DFT results

1. indium zinc oxide (amorphous, 2 In per 1 Zn), In atom (bonded to 5 O; to 6 O without the defect; 2.70 Å from the defect) at an O vacancy (charge +2; the missing O was bonded to 4 In; nearest metals In at 2.4 Å, In at 2.4 Å, In at 2.7 Å, In at 2.9 Å and Zn at 3.6 Å): r²SCAN (remark: not checked against measurements; a learned potential made the glass; without the cell's charged background, about 0.2 eV higher per unit of positive charge; with the core hole its sign may differ) initial-state In 1s binding-energy shift (relative to its element's mean in the defect-free film) 0.06 eV, initial-state In 1s binding-energy shift (relative to the same atom without the defect) 0.04 eV
2. a-InGaZnO (In:Ga:Zn = 1:2:1), In atom (bonded to 5 O; 3.29 Å from the defect) at an O vacancy holding two H (charge 0; as two H on metals; the missing O was bonded to 2 In, 1 Ga and 1 Zn; nearest metals Zn at 2.1 Å, In at 2.2 Å, Ga at 2.3 Å, In at 2.4 Å and In at 3.3 Å): r²SCAN (remark: not checked against measurements; a learned potential made the glass; with the core hole its sign may differ) initial-state In 1s binding-energy shift (relative to its element's mean in the defect-free film) 0.20 eV, initial-state In 1s binding-energy shift (relative to the same atom without the defect) 0.06 eV
3. amorphous In-Ga oxide (In:Ga = 2:1), In atom (bonded to 5 O and 1 H; to 6 O without the defect; 1.86 Å from the defect) at an O vacancy holding one H (charge +1; as H on metal; the missing O was bonded to 2 In and 2 Ga; nearest metals In at 1.9 Å, Ga at 2.0 Å, In at 2.1 Å, Ga at 2.9 Å and Ga at 3.6 Å): r²SCAN (remark: not checked against measurements; a learned potential made the glass; includes a lasting rearrangement of the glass; without the cell's charged background, about 0.2 eV higher per unit of positive charge; with the core hole its sign may differ) initial-state In 1s binding-energy shift (relative to its element's mean in the defect-free film) 0.13 eV, initial-state In 1s binding-energy shift (relative to the same atom without the defect) 0.23 eV
4. indium gallium oxide (amorphous, 3 In per 1 Ga), In atom (bonded to 6 O; to 5 O without the defect; 2.76 Å from the defect) at interstitial H (charge -1; as a hydroxyl; nearest metals In at 2.5 Å, In at 2.5 Å, In at 2.8 Å, In at 3.0 Å and In at 3.3 Å): r²SCAN (remark: not checked against measurements; a learned potential made the glass; it may ionize in a larger cell; metals trap two of the electrons, and in HSE06 such forms are almost never as stable as charge +1; includes a lasting rearrangement of the glass; without the cell's charged background, about 0.2 eV higher per unit of positive charge; with the core hole its sign may differ) initial-state In 1s binding-energy shift (relative to its element's mean in the defect-free film) -0.04 eV, initial-state In 1s binding-energy shift (relative to the same atom without the defect) -0.16 eV
5. indium zinc oxide (amorphous, 5 In per 1 Zn), In atom (bonded to 5 O; 2.64 Å from the defect) at interstitial H (charge +1; as a hydroxyl; nearest metals Zn at 2.4 Å, In at 2.6 Å, Zn at 2.7 Å, In at 2.7 Å and In at 2.8 Å): r²SCAN (remark: not checked against measurements; a learned potential made the glass; without the cell's charged background, about 0.2 eV higher per unit of positive charge; with the core hole its sign may differ) initial-state In 1s binding-energy shift (relative to its element's mean in the defect-free film) 0.21 eV, initial-state In 1s binding-energy shift (relative to the same atom without the defect) 0.33 eV
6. amorphous In-Ga-Zn oxide (In:Ga:Zn = 2:3:1), In atom (bonded to 6 O; 3.93 Å from the defect) at an O vacancy holding one H (charge +1; as H on metal; the missing O was bonded to 2 In, 1 Ga and 1 Zn; nearest metals Ga at 2.1 Å, In at 2.2 Å, Zn at 2.3 Å, In at 2.9 Å and Ga at 3.5 Å): r²SCAN (remark: not checked against measurements; a learned potential made the glass; without the cell's charged background, about 0.2 eV higher per unit of positive charge; with the core hole its sign may differ) initial-state In 1s binding-energy shift (relative to its element's mean in the defect-free film) 0.15 eV, initial-state In 1s binding-energy shift (relative to the same atom without the defect) 0.07 eV
7. indium gallium oxide (amorphous, 1 In per 1 Ga), In atom (bonded to 6 O; 2.77 Å from the defect) at interstitial H (charge +1; as a hydroxyl; nearest metals Ga at 2.4 Å, Ga at 2.7 Å, In at 2.8 Å, In at 2.8 Å and In at 2.8 Å): r²SCAN (remark: not checked against measurements; a learned potential made the glass; without the cell's charged background, about 0.2 eV higher per unit of positive charge; with the core hole its sign may differ) initial-state In 1s binding-energy shift (relative to its element's mean in the defect-free film) 0.26 eV, initial-state In 1s binding-energy shift (relative to the same atom without the defect) 0.31 eV
8. a-InGaZnO (In:Ga:Zn = 1:4:1), In atom (bonded to 5 O; 2.68 Å from the defect) at interstitial H (charge +1; as a hydroxyl; nearest metals Zn at 2.4 Å, In at 2.7 Å, In at 2.8 Å, Zn at 2.9 Å and Ga at 3.2 Å): r²SCAN (remark: not checked against measurements; a learned potential made the glass; without the cell's charged background, about 0.2 eV higher per unit of positive charge; with the core hole its sign may differ) initial-state In 1s binding-energy shift (relative to its element's mean in the defect-free film) 0.03 eV, initial-state In 1s binding-energy shift (relative to the same atom without the defect) 0.35 eV
9. a-InGaZnO (In:Ga:Zn = 3:2:1), In atom (bonded to 6 O; 3.52 Å from the defect) at interstitial H (charge +1; as a hydroxyl; nearest metals Zn at 2.4 Å, In at 2.6 Å, Zn at 2.8 Å, Ga at 3.2 Å and Ga at 3.4 Å): r²SCAN (remark: not checked against measurements; a learned potential made the glass; without the cell's charged background, about 0.2 eV higher per unit of positive charge; with the core hole its sign may differ) initial-state In 1s binding-energy shift (relative to its element's mean in the defect-free film) -0.08 eV, initial-state In 1s binding-energy shift (relative to the same atom without the defect) -0.08 eV
10. a-InGaZnO (In:Ga:Zn = 3:1:1), In atom (with a share of the trapped electrons; neighbours O at 2.07, 2.27, 2.30 and 2.46 Å; nearest metal Zn at 2.55 Å; 1.92 Å from the defect) at an O vacancy holding one H (charge -1; as H on metal; the missing O was bonded to 2 In and 2 Zn; nearest metals Zn at 1.7 Å, In at 1.9 Å, Zn at 2.2 Å, In at 2.4 Å and Zn at 3.3 Å): r²SCAN (remark: not checked against measurements; a learned potential made the glass; it may ionize in a larger cell; metals trap two of the electrons, and in HSE06 such forms are almost never as stable as charge +1; without the cell's charged background, about 0.2 eV higher per unit of positive charge; with the core hole its sign may differ) initial-state In 1s binding-energy shift (relative to its element's mean in the defect-free film) -0.03 eV, initial-state In 1s binding-energy shift (relative to the same atom without the defect) -0.18 eV
11. indium gallium oxide (amorphous, 1 In per 2 Ga), In atom (bonded to 6 O; to 5 O without the defect; 3.70 Å from the defect) at an O vacancy holding one H (charge -1; as H on metal; the missing O was bonded to 3 Ga; nearest metals Ga at 1.6 Å, Ga at 2.1 Å, Ga at 2.9 Å, In at 3.1 Å and In at 3.4 Å): r²SCAN (remark: not checked against measurements; a learned potential made the glass; metals trap two of the electrons, and in HSE06 such forms are almost never as stable as charge +1; includes a lasting rearrangement of the glass; without the cell's charged background, about 0.2 eV higher per unit of positive charge; with the core hole its sign may differ) initial-state In 1s binding-energy shift (relative to its element's mean in the defect-free film) 0.09 eV, initial-state In 1s binding-energy shift (relative to the same atom without the defect) -0.31 eV
12. a-InGaZnO (In:Ga:Zn = 1:3:2), In atom (bonded to 6 O; 2.78 Å from the defect) at an O vacancy (charge +2; the missing O was bonded to 1 In, 1 Ga and 2 Zn; nearest metals Ga at 1.9 Å, Zn at 2.3 Å, Zn at 2.3 Å, In at 2.8 Å and Zn at 3.4 Å): r²SCAN (remark: not checked against measurements; a learned potential made the glass; without the cell's charged background, about 0.2 eV higher per unit of positive charge; with the core hole its sign may differ) initial-state In 1s binding-energy shift (relative to its element's mean in the defect-free film) -0.19 eV, initial-state In 1s binding-energy shift (relative to the same atom without the defect) -0.34 eV
13. indium zinc oxide (amorphous, 1 In per 2 Zn), In atom (bonded to 5 O; 3.45 Å from the defect) at an O vacancy holding one H (charge +1; as H on metal; the missing O was bonded to 1 In and 3 Zn; nearest metals Zn at 1.9 Å, Zn at 2.0 Å, In at 2.3 Å, Zn at 2.6 Å and Zn at 3.4 Å): r²SCAN (remark: not checked against measurements; a learned potential made the glass; without the cell's charged background, about 0.2 eV higher per unit of positive charge; with the core hole its sign may differ) initial-state In 1s binding-energy shift (relative to its element's mean in the defect-free film) 0.58 eV, initial-state In 1s binding-energy shift (relative to the same atom without the defect) -0.04 eV
14. a-InGaZnO (In:Ga:Zn = 5:1:3), In atom (bonded to 5 O; 3.80 Å from the defect) at two interstitial H from a split H2 (charge 0; as one H on metal and a hydroxyl; the metals nearest to either H are Zn at 1.7 Å, Zn at 2.0 Å, In at 2.5 Å, In at 2.6 Å and In at 2.6 Å): r²SCAN (remark: not checked against measurements; a learned potential made the glass; with the core hole its sign may differ) initial-state In 1s binding-energy shift (relative to its element's mean in the defect-free film) 0.09 eV, initial-state In 1s binding-energy shift (relative to the same atom without the defect) -0.07 eV
15. amorphous In-Ga-Zn oxide (In:Ga:Zn = 5:1:6), In atom (bonded to 5 O; 2.58 Å from the defect) at interstitial H (charge -1; as H on metal; nearest metals Zn at 1.6 Å, In at 2.6 Å, Zn at 2.7 Å, Ga at 3.1 Å and Zn at 3.1 Å): r²SCAN (remark: not checked against measurements; a learned potential made the glass; usually not the lowest form at this charge; includes a lasting rearrangement of the glass; without the cell's charged background, about 0.2 eV higher per unit of positive charge; with the core hole its sign may differ) initial-state In 1s binding-energy shift (relative to its element's mean in the defect-free film) -0.03 eV, initial-state In 1s binding-energy shift (relative to the same atom without the defect) -0.14 eV
16. a-InGaZnO (In:Ga:Zn = 2:1:1), In atom (with a share of the trapped electrons; neighbours O at 2.14, 2.23, 2.23 and 2.54 Å; nearest metal Ga at 2.80 Å; 1.75 Å from the defect) at an O vacancy with one H 2.1 Å away (charge -1; as H on metal; the missing O was bonded to 2 In and 1 Ga; the metals nearest to the vacant site are Ga at 1.5 Å, In at 1.7 Å, In at 2.3 Å, Ga at 3.8 Å and In at 3.9 Å): r²SCAN (remark: not checked against measurements; a learned potential made the glass; metals trap two of the electrons, and in HSE06 such forms are almost never as stable as charge +1; without the cell's charged background, about 0.2 eV higher per unit of positive charge; with the core hole its sign may differ) initial-state In 1s binding-energy shift (relative to its element's mean in the defect-free film) 0.30 eV, initial-state In 1s binding-energy shift (relative to the same atom without the defect) 0.29 eV